Simulation summary

At the PET-MAD-S 1.6 (machine-learned potential) level, the (010) surface of Si$_{2}$CGe in #8 (8.3 Å thin film) shows a surface energy γ of 1.27 J/m². At the SCAN+rVV10 level, the (11$\bar{2}$0) surface of MgPb$_{2}$SSe$_{2}$ in #156 (10.2 Å thin film) (remark: doubtful: it includes the strain energy of another functional's geometry) shows a surface energy γ of 0.50 J/m². According to HSE06 hybrid DFT, the (10-10) surface of Ru5Rh in R32 (4.0 Å film) (remark: doubtful: it includes the strain energy of another functional's geometry) has a surface energy γ of 3.28 J/m². At the HSE12s level, the (010) surface of Sr$_{3}$Mg$_{2}$Au$_{3}$Sn in #38 (13.5 Å thin film) (remark: doubtful: it includes the strain energy of another functional's geometry) shows a surface energy γ of 0.77 J/m². At the r2SCAN meta-GGA level, the (101) surface of YCu$_{4}$Zn$_{2}$ in #139 (3.9 Å thin film) shows a surface energy γ of 1.58 J/m². According to MS1, the (11$\bar{2}$0) surface of HgGeS in #156 (10.7 Å thin film) (remark: doubtful: it includes the strain energy of another functional's geometry) has a surface energy γ of 0.15 J/m². At the SCAN+rVV10 level, the (001) surface of PdBiAs in P213 (12.7 Å film) (remark: doubtful: it includes the strain energy of another functional's geometry) shows a surface energy γ of 0.77 J/m². At the r2SCAN meta-GGA level, the (010) surface of MgCd$_{2}$S$_{3}$ in #36 (10.6 Å thin film) shows a surface energy γ of 0.49 J/m².